Calculated properties

DFT (r2SCAN) predicts that C₃Hf₄In₃Zr₂ in No. 15 has an electron occupation of the 5d subshell per hafnium atom of 2.9, a hafnium 5d band centre (filled states only, Fermi level at zero) of -2.69 eV, an electron occupation of the 4d subshell per zirconium atom of 2.9, a zirconium 4d band centre (filled states only, Fermi level at zero) of -2.50 eV, an electron occupation of the 5s subshell per indium atom of 1.2 and an indium 5s band centre (filled states only, Fermi level at zero) of -5.35 eV.
r2SCAN+U predicts that F₆LiMnTl₂ in No. 139 has an electron occupation of the 2p subshell per fluorine atom of 5.6 and an occupied F 2p band center relative to the valence band maximum of -3.39 eV.
DFT (r2SCAN) gives AsGe₂Zr₅ in No. 140 an electron occupation of the 4s subshell per arsenic atom of 1.5, an arsenic 4s band centre (filled states only, Fermi level at zero) of -11.53 eV, an electron occupation of the 4p subshell per arsenic atom of 3.7 and an arsenic 4p band centre (filled states only, Fermi level at zero) of -3.68 eV.
r2SCAN+U gives CoN₆O₁₂Tl₃ in No. 202 an electron occupation of the 6s subshell per thallium atom of 1.9, an occupied Tl 6s band center relative to the valence band maximum of -3.55 eV, an electron occupation of the 6p subshell per thallium atom of 0.5, an occupied Tl 6p band center relative to the valence band maximum of -4.87 eV, an electron occupation of the 3d subshell per cobalt atom of 7.5 and an occupied Co 3d band center relative to the valence band maximum of -2.84 eV.
r2SCAN+U predicts that delafossite CoO₂Pd in No. 166 has an electron occupation of the 3d subshell per cobalt atom of 7.2, a cobalt 3d band centre (filled states only, Fermi level at zero) of -3.45 eV, an electron occupation of the 4d subshell per palladium atom of 8.9, a palladium 4d band centre (filled states only, Fermi level at zero) of -2.77 eV, an electron occupation of the 2p subshell per oxygen atom of 4.9 and an oxygen 2p band centre (filled states only, Fermi level at zero) of -5.48 eV.
DFT (r2SCAN) gives Ba₂BiLaO₆ in No. 12 an electron occupation of the 5p subshell per barium atom of 5.9, an occupied Ba 5p band center relative to the valence band maximum of -10.60 eV, an electron occupation of the 5d subshell per lanthanum atom of 1.3, an occupied La 5d band center relative to the valence band maximum of -1.91 eV, an electron occupation of the 4f subshell per lanthanum atom of 0.3 and an occupied La 4f band center relative to the valence band maximum of -0.94 eV.
DFT (r2SCAN) predicts that HfMgN₄Nb₂ in No. 10 has an electron occupation of the 5d subshell per hafnium atom of 2.3, a hafnium 5d band centre (filled states only, Fermi level at zero) of -5.16 eV, an electron occupation of the 4d subshell per niobium atom of 3.4, a niobium 4d band centre (filled states only, Fermi level at zero) of -4.05 eV, an electron occupation of the 2p subshell per nitrogen atom of 4.3 and a nitrogen 2p band centre (filled states only, Fermi level at zero) of -5.26 eV.
r2SCAN+rVV10 gives Cs2NiSb2 in Cmcm an electron occupation of the 5p subshell per antimony atom of 3.9 and an occupied Sb 5p band center relative to the valence band maximum of -2.17 eV.
DFT (r2SCAN) predicts that WNi4Cu in C2/m has an electron occupation of the 5d subshell per tungsten atom of 5.1, a tungsten 5d band centre (filled states only, Fermi level at zero) of -3.40 eV, an electron occupation of the 3d subshell per nickel atom of 8.8, a nickel 3d band centre (filled states only, Fermi level at zero) of -2.02 eV, an electron occupation of the 3d subshell per copper atom of 9.7 and a copper 3d band centre (filled states only, Fermi level at zero) of -3.26 eV.
DFT (r2SCAN) predicts that FeNiTa₂ in No. 38 has an electron occupation of the 5d subshell per tantalum atom of 4.1, a tantalum 5d band centre (filled states only, Fermi level at zero) of -2.93 eV, an electron occupation of the 3d subshell per iron atom of 6.9, an iron 3d band centre (filled states only, Fermi level at zero) of -2.11 eV, an electron occupation of the 3d subshell per nickel atom of 8.7 and a nickel 3d band centre (filled states only, Fermi level at zero) of -2.88 eV.
DFT (r2SCAN) gives CF₂GdY in No. 156 an electron occupation of the 5d subshell per gadolinium atom of 1.6, an occupied Gd 5d band center relative to the valence band maximum of -2.78 eV, an electron occupation of the 4f subshell per gadolinium atom of 7.1, an occupied Gd 4f band center relative to the valence band maximum of -3.92 eV, an electron occupation of the 4d subshell per yttrium atom of 1.5 and an occupied Y 4d band center relative to the valence band maximum of -2.94 eV.
r2SCAN+rVV10 predicts that Se₄SnZr in No. 36 has an electron occupation of the 4d subshell per zirconium atom of 2.8, an electron occupation of the 5s subshell per tin atom of 1.5, an occupied Sn 5s band center relative to the valence band maximum of -6.87 eV, an electron occupation of the 5p subshell per tin atom of 2.0, an electron occupation of the 4p subshell per selenium atom of 4.4 and an occupied Se 4p band center relative to the valence band maximum of -3.23 eV.
DFT (r2SCAN) predicts that Ni₁₂TiZn₃ in No. 123 has an electron occupation of the 3d subshell per titanium atom of 3.0, a titanium 3d band centre (filled states only, Fermi level at zero) of -2.70 eV, an electron occupation of the 3d subshell per nickel atom of 8.9, a nickel 3d band centre (filled states only, Fermi level at zero) of -1.95 eV, an electron occupation of the 3d subshell per zinc atom of 10 and a zinc 3d band centre (filled states only, Fermi level at zero) of -7.24 eV.
r2SCAN+rVV10 gives Y3Ag3SnSe8 in R-3m an electron occupation of the 4p subshell per selenium atom of 4.7 and a selenium 4p band centre (filled states only, Fermi level at zero) of -2.51 eV.
DFT (r2SCAN) gives InNTiZr₂ in No. 123 an electron occupation of the 5p subshell per indium atom of 2.5, an indium 5p band centre (filled states only, Fermi level at zero) of -2.65 eV, an electron occupation of the 2p subshell per nitrogen atom of 4.1 and a nitrogen 2p band centre (filled states only, Fermi level at zero) of -5.21 eV.
DFT (r2SCAN) gives Cr₃NiRh₆ in No. 11 an electron occupation of the 3d subshell per chromium atom of 4.9, a chromium 3d band centre (filled states only, Fermi level at zero) of -2.20 eV, an electron occupation of the 3d subshell per nickel atom of 8.8, a nickel 3d band centre (filled states only, Fermi level at zero) of -1.83 eV, an electron occupation of the 4d subshell per rhodium atom of 8.2 and a rhodium 4d band centre (filled states only, Fermi level at zero) of -3.14 eV.